Calculated properties

CaPt3Al2 (P6/mmm) by r2SCAN => shear elastic modulus 81 GPa, Young's modulus E 206 GPa
cubic tantalum monocarbide by r2SCAN => density 14.43 g/cm3, decomposition energy (negative if stable) -30 meV atom⁻¹, atomization energy per atom 8.44 eV per atom, density of states at the Fermi level 0.30 per eV per atom [measured: density 14.65 g/cm³ (NaCl type, X-ray), cohesive energy 8.51 eV per atom (cubic, atomization energy from thermochemical data at 298 K)]